First-principles data

[DFT (PBEsol)] MoPtNi2 (I4/mmm, No. 139): formation energy per atom = -0.16 eV per atom
[r2SCAN+SOC] TiNb4Ge3 (I4/mcm, No. 140): DOS near E_F (about ±0.4 eV) = 0.597 states/eV per atom
[r2SCAN meta-GGA] NiCu3 (P4/mmm), neutral Ni vacancy, 32-atom cell (remark: doubtful: the cells may be in different spin or electronic states, so their differences needn't come from the stated change): DOS near E_F (about ±0.4 eV) = 0.591 states/eV per atom
[HSE06 hybrid DFT] K2NiF4-type Ca2SiO4(001) slab (I4/mmm, No. 139), d_slab = 17.4 Å: specific surface energy = 0.80 J m-2
[DFT (PBEsol)] SrAu3(10-10) slab (R-3m, No. 166), d_slab = 12.1 Å: specific surface energy = 0.87 J m-2
[r2SCAN meta-GGA] V2Pt2SSe7 (Pm, No. 6): DOS near E_F (about ±0.4 eV) = 0.262 states/eV per atom, degree of spin polarisation around E_F = 54.14 %, maximum spin magnetic moment on a single atom = 1.289 μB
[DFT (PBEsol)] YSc2Ni3, (110) film, about 9 Å thick, with Ti for the outermost Sc: mean distance to the closest neighbouring atom = 2.456 Å, height difference Δz between the highest and lowest atoms = 7.366 Å, nearest-neighbour separation between a substitutional atom and the host film = 2.308 Å
[HSE06 hybrid DFT] A15 V3Ge, vanadium-site Ca (Ca_V), 1-in-24 replacement: DOS near E_F (about ±0.4 eV) = 0.642 states/eV per atom
[r2SCAN meta-GGA] Pd5Ag (Cmmm, No. 65): a-axis length = 3.952 Å, cell parameter along the b axis = 11.87 Å, c-axis lattice parameter = 3.905 Å, ρ = 11.60 g/cm3, mean distance to the closest neighbouring atom = 2.767 Å, smallest interatomic separation = 2.762 Å
[v2-sregTM] TiTa2Si6 (C222, No. 21): theoretical E_gap = 0.00 eV
[DFT (PBEsol)] Ti4CrAlC2 (P-6m2), (11-20) surface, 4.5 Å film: theoretical E_gap = 0.00 eV
[r2SCAN meta-GGA] LaHg2, (11-20) surface slab, approx. thickness 8 Å, Ga instead of the outermost Hg: work function Φ = 3.82 eV
[HISS] Cs2RuCl6(110) slab (Fm-3m, No. 225), d_slab = 10.7 Å: net magnetization = 0.22 μB per atom
[PBEsol+DMFT] Y2Ni2Al (Immm, No. 71): maximum PM-phase persistent d-shell moment = 0.063 μB, max. d-shell μ_inst = 1.005 μB, quasi-particle mass in units of the bare band mass = 1.149
[HSE06 hybrid DFT] Ti4IrRh (P4/mmm), neutral Ti vacancy (next to 1 Ir, 4 Rh and 9 Ti), 24-atom cell: DOS near E_F (about ±0.4 eV) = 0.522 states/eV per atom
[DFT (PBEsol)] TiV5W6(001) slab (Immm, No. 71), d_slab = 6.5 Å: DOS near E_F (about ±0.2 eV) = 1.121 states/eV per atom